Calculated properties

rock salt columbium carbide (Fm-3m, cubic) by DFT-PBEsol => density of states within about 0.4 eV of the Fermi level 0.354 states/eV per atom
tetragonal HgZn4As3 (P4/mmm, tetragonal) by DFT-PBEsol => density of states within about 0.4 eV of the Fermi level 0.277 states/eV per atom
rhombohedral Mn4Si3Ge (R3, rhombohedral), arsenic at the silicon position (As_Si), 16.7% As substitution by DFT (r2SCAN) => density of states within about 0.4 eV of the Fermi level 0.420 states/eV per atom, spin polarisation near the Fermi level -21.53 %, net spin moment of the cell 16.55 μB, largest spin moment on one atom 2.452 μB
BaCuO2 (Cmcm), N substituting for O (6-fold site), 12.5% N by DFT-PBEsol => density of states within about 0.4 eV of the Fermi level 0.304 states/eV per atom
tetragonal Zr2CN (P4/mmm, tetragonal), sulfur at the nitrogen position (S_N), substitution level 1/8 by DFT-PBEsol => density of states within about 0.4 eV of the Fermi level 0.257 states/eV per atom
monoclinic TiSnS2Se2 (P2/m, monoclinic), niobium at the tin position (Nb_Sn), substitution level 1/4 by PBE+D3(BJ) => density of states within about 0.4 eV of the Fermi level 0.318 states/eV per atom
orthorhombic CoNi4Al5 (Cmmm, orthorhombic) by DFT (LDA) => density of states within about 0.4 eV of the Fermi level 0.494 states/eV per atom, largest spin moment on one atom 0.000 μB
pyrite-type osmium diselenide by rev-vdW-DF2 (remark: doubtful) => density of states within about 0.4 eV of the Fermi level 0.081 states/eV per atom
NaCl-type tin monoarsenide by RPBE (remark: doubtful) => density of states within about 0.4 eV of the Fermi level 0.365 states/eV per atom
hexagonal TaMoS4 (P-6m2, hexagonal), bismuth at the molybdenum position (Bi_Mo), substitution level 1/4 by DFT (LDA) => density of states within about 0.4 eV of the Fermi level 0.493 states/eV per atom
Ta6CN2 (P-31m), neutral Ta vacancy, 27-atom cell by DFT-PBE => density of states within about 0.4 eV of the Fermi level 0.375 states/eV per atom
tetragonal Ag2Cu2Al (I4mm, tetragonal), neutral copper-site vacancy (V_Cu) (8-fold site), supercell size: 25 atoms by LAK => density of states within about 0.4 eV of the Fermi level 0.254 states/eV per atom